Computed values

Compound & System & Functional & Remark & Result \\
\hline
near-interfacial O_i defect in an a-SiO$_{2}$/a-InGaZnO$_{4}$ stack & 3.7 Å into the amorphous InGaZnO4 from interface 1, bonded to 1 O at charge +2, bonded to 2 Ga + 1 In at charge -2 & TASK & one site in one model; shallow levels aren't counted; includes a wider rearrangement of the stack; the defect moves or rebonds away from this site; its depth differs with its charge & equilibrium charge state for E$_{F}$ = E$_{VBM}$ of a-InGaZnO$_{4}$ 2 e; stable defect charge for the Fermi level at the bottom of the conduction band of amorphous InGaZnO$_{4}$ -2 e \\
an O vacancy with added N near the interface of amorphous Al2O3 on amorphous InGaZnO4 & 0.4 Å into the amorphous Al2O3 from interface 2 & r2SCAN & one site in one model; shallow levels aren't counted; includes a wider rearrangement of the stack; a more oxidized form may be more stable & equilibrium charge state for E$_{F}$ = E$_{VBM}$ of a-InGaZnO$_{4}$ 5 e \\
near-interfacial O_i defect in an a-HfO$_{2}$/a-InGaZnO$_{4}$ stack & 0.0 Å into the amorphous HfO2 from interface 1, bonded to 2 O at charge +2, bonded to 1 Ga + 1 Hf + 1 Zn at charge -2 & HSE06 & one site in one model; shallow levels aren't counted; includes a wider rearrangement of the stack; the defect moves or rebonds away from this site; its depth differs with its charge & equilibrium charge state for E$_{F}$ = E$_{VBM}$ of a-InGaZnO$_{4}$ 2 e; stable defect charge for the Fermi level at the bottom of the conduction band of amorphous InGaZnO$_{4}$ -2 e \\